When a (100) slab of PdSeS [Pca2_1, #29] (11.7 Å thick film) is calculated with r²SCAN, the ionization potential is 5.27 eV. When a two-dimensional (2D) nanosheet of vulcanite copper(II) telluride [Pmmn, #59] (thickness of 2 layers) is calculated with r2SCAN+D3(BJ), the mean distance to the nearest neighbour is 2.585 Å, the height between the outermost atoms is 10.88 Å and the mean spacing of the layers is 7.052 Å. We ran PBEsol on a film with its surfaces parallel to the (11-20) planes of ThPb (thickness of about 9 Å, with substitution of the outermost Pb by In) and found that its calculated band gap is 0.00 eV. We ran RPBE+D3 on the (110) surface of chalcopyrite CuGaTe2 [I-42d] (8.5 Å film) and found that its electron affinity is 3.73 eV. When a neutral Sn interstitial in Sn3Ge [P-4m2] (under -1.6% of biaxial strain in the (001) plane, 32-atom cell) is calculated with PBE, the largest shift of a host atom is 3.107 Å. We ran PBEsol on S_{N} (next to 4 Hf and 2 W) in HfWN2 [Pmm2, #25] (1 of 16 replaced) and found that its lattice constant a is 2.895 Å, its lattice constant b is 2.959 Å, its lattice constant c is 5.141 Å, its mean distance from the doped site to its 6 nearest neighbours is 2.341 Å and its change in volume per atom is 2.741 %. When v_{O}⁰ (site 3 of 6) in CdZn2O3 [P3m1, #156] (36-atom supercell) is calculated with PBEsol, the mean outward shift of the defect site's first shell of neighbours is -0.241 Å and the largest shift of a host atom is 0.302 Å. When a (010) slab of Nb2As3P [Cm, #8] (6.7 Å thick film) is calculated with PET-OMAD-S (machine-learned potential), the surface energy is 1.70 J/m2. When the (010) surface of Zr4CN3 [C2/m] (4.9 Å film) is calculated with r²SCAN (remark: doubtful: it includes the strain energy of another functional's geometry), the surface energy is 3.13 J/m2. When ZnCdO2 [P-4m2, #115] is calculated with vdW-DF, the shear modulus (Hill average) is 31.01 GPa, the Young's modulus (Hill average) is 85.16 GPa, the Poisson's ratio (Hill average) is 0.373, the longitudinal speed of sound in a polycrystal is 5.162 km/s, the transverse speed of sound in a polycrystal is 2.322 km/s and the elastic Debye temperature is 315.2 K. We ran PBEsol on a two-dimensional (2D) nanosheet of Pb3Bi5SbTe12 and found that its electron effective mass is 0.09 m_e. We ran PBE on TaW2 [Fmmm] and found that its volume is 16.8 Å³/atom. We ran r²SCAN on a neutral La vacancy (next to 6 Sb) in La4BiSb3 [Pm-3m] (32-atom cell) and found that its mean outward shift of the defect site's first shell of neighbours is 0.054 Å and its largest shift of a host atom is 0.054 Å. When GaSb (F-43m) is measured, the bulk modulus is 56 GPa (polycrystal, 298 K). We ran PET-OMat-S (machine-learned potential) on zinc-blende GaSb [F-43m] and found that its bulk modulus is 46 GPa. We ran PBE on a (010) slab of PtNiGe2 [Pmc2_1, #26] (6.0 Å thick film) and found that its density of states within about 0.2 eV of the Fermi level is 0.604 states/eV per atom. When MgZn5O6 [P31m, #157] is calculated with PBEsol, the lattice constant a is 5.616 Å, the lattice constant c is 5.209 Å, the density is 5.219 g/cm³, the mean distance to the nearest neighbour is 1.972 Å and the mean distance from Zn to its 4 nearest neighbours is 1.976 Å. When the (11-20) surface of Al2AsSb [R3m] (8.5 Å film) is calculated with PBEsol, the electron affinity is 4.13 eV. We ran MACE-MPA-0 (machine-learned potential) on a (100) slab of Cu3Al4 [C2/m, #12] (8.7 Å thick film) and found that its surface energy is 0.95 J/m2. We ran PBE on Cu_{Ni} in CoNiSi4 [R-3m, #166] (1 of 4 replaced) and found that its density of states within about 0.4 eV of the Fermi level is 0.195 states/eV per atom. When Rh2O3 (III, Pbca) is measured, the band gap is 1.2 eV. We ran HSE06@PBE on corundum-type rhodium sesquioxide and found that its calculated smallest direct gap is 2.349 eV. We ran PBEsol on H_{i}⁰ in cadmium diarsenide [I4_122, #98] (24-atom host supercell, As-rich regime) and found that its formation energy is 0.91 eV. When a (010) slab of CaZn3O4 [Amm2, #38] (11.8 Å thick film) is calculated with HSE06@PBE, the ionization potential is 6.70 eV. When HfZr5C2N4 [Pm, #6] is calculated with PET-OMat-S (machine-learned potential), the shear modulus (Hill average) is 146.5 GPa, the Young's modulus (Hill average) is 363.3 GPa, the highest zone-centre vibration of the computed cell is 592.9 cm⁻¹, the energy of mixing from Hf3CN2 and Zr3CN2 in the P21/m structure is -1.058 meV/atom, the Poisson's ratio (Hill average) is 0.240 and the longitudinal speed of sound in a polycrystal is 7.320 km/s. We ran PBE on a (010) slab of Ga3Al2P4As [Cm, #8] (3.9 Å thick film) and found that its ionization potential is 5.56 eV. When a (11-20) slab of InAlNSb [P3m1, #156] (3.9 Å thick film) is calculated with PET-OMAD-S (machine-learned potential), the surface energy is 0.23 J/m2. We ran PBE on LuScP2 [P4/mmm] and found that its lattice constant a is 3.843 Å, its lattice constant c is 5.432 Å, its density is 5.835 g/cm³, its mean distance to the nearest neighbour is 2.716 Å and its mean distance from P to its 6 nearest neighbours is 2.717 Å. We ran PBEsol on a (10-10) slab of Sc2AlN3 [P-3m1, #164] (8.1 Å thick film) and found that its electron affinity is 3.21 eV. We ran HSE06 on SiGe3C4 [P-43m, #215] and found that its calculated widest gap near the Fermi level is 2.531 eV and its calculated gap between filled and empty levels is 2.531 eV. When HfZr2TiN4 [I4/mmm, #139] is calculated with PBEsol, the density of states within about 0.4 eV of the Fermi level is 0.369 states/eV per atom. We ran PBEsol on C substituting for N (site 8 of 8) in SnGeSiN4 [Pm] (6.25% C) and found that its net spin moment of the cell is 1 μB and its largest spin moment on one atom is 0.407 μB. We ran PET-OMat-S (machine-learned potential) on the (0001) surface of W3Re [R-3m] (3.6 Å film) and found that its surface energy is 3.17 J/m2. We ran PBE on P_{O} (site 2 of 2) in STO [P4/mmm, #123] (+1% (001) epitaxial strain, dopant fraction 1/18) and found that its net spin moment of the cell is 1 μB and its largest spin moment on one atom is 0.782 μB.